Calculated properties

At the r2SCAN meta-GGA level, Y4C2Te in R-3m shows a cell volume per atom of 23.1 Å3/atom.
At the DFT (PBEsol) level, Cr12Pd3Rh in Fm-3 shows a cell volume per atom of 12.1 Å3/atom.